Simulation summary

- pristine a-InGaZnO₄ after adsorption of 3.4 H/nm², in-plane supercell area: 1.16 nm2: r2SCAN+rVV10 (remark: a rebuilt layer, which a real surface needn't reach; from a provisional projection; one patch of a glass that a learned potential made) ⟨ICOHP⟩ of intact Ga–O back bonds, before modification, surface Ga sites taking up 1 added H -5.54 eV, bond-averaged ICOHP for intact back bonds from surface Ga with 1 added H to neighboring O, after modification -5.46 eV
- α-Al₂O₃(0001) (initially bare) after replacement of 5.1 O/nm² with 2 Br per O, in-plane supercell area: 1.37 nm2: r2SCAN+rVV10 (remark: a rebuilt layer, which a real surface needn't reach; from a provisional projection) ⟨ICOHP⟩ of intact Al–O back bonds, before modification, surface Al sites taking up 1 added Br -5.53 eV, bond-averaged ICOHP for intact back bonds from surface Al with 1 added Br to neighboring O, after modification -5.09 eV